According to DFT (r2SCAN), a (001) slab of beta-PbO2 (6.8 Å film) has a valence band maximum below the vacuum level of 7.11 eV. At the HISS level, a (010) slab of Cu2BaSb2Se6 (#2) (13.6 Å film) shows a computed E_gap of 1.54 eV. According to DFT (PBEsol), a (100) slab of GaI2 (#5) (8.2 Å film) has an electron affinity of 3.75 eV. At the DFT (PBEsol) level, In2Se (C2/m) shows a V/N of 26.2 Å³/atom. According to DFT (PBEsol), substitutional nitrogen on the oxygen site in AlSr3O4H (#140) (1 in 16) has a net spin magnetic moment per cell of 1 μ_B and a largest single-site spin moment (m_max) of 0.577 μ_B. At the SCAN+rVV10 level, CoNa4O4 (#2) (remark: not the ground state) shows a computed widest DOS gap near the Fermi level E_F of 1.325 eV and a computed energy of the lowest unoccupied state relative to the highest occupied state of 1.325 eV. According to DFT (PBEsol), TlMgCsTe2 (#12) has a V/N of 39.1 Å³/atom. At the r2SCAN+rVV10 level, substitutional hafnium on the titanium site in NiTiGe (#129) (1 in 8) shows a density of states within about 0.4 eV of the Fermi energy of 0.525 states/eV per atom. According to PET-OMat-S (machine-learned potential), MoV (#59) has a Voigt–Reuss–Hill shear modulus of 62.59 GPa, a Young's modulus (Voigt–Reuss–Hill average) of 171.1 GPa and a Voigt-Reuss-Hill Poisson ratio ν_VRH of 0.366. At the DFT (r2SCAN) level, a (100) slab of CoCeGe3 (#107) (6.4 Å film) (remark: doubtful: the cell isn't fully relaxed) shows a specific surface energy of 1.01 J/m². At the DFT (r2SCAN) level, ScGa2AlO6 (C2/c) shows a harmonic average of the effective mass of holes over crystal directions of 2.213 m_0. According to r2SCAN+rVV10, Se substituting for S in Sc3Te2S2 (P-1) (1 in 10) (remark: doubtful: it includes the strain energy of another functional's geometry) has a substitutional energy of 0.55 eV.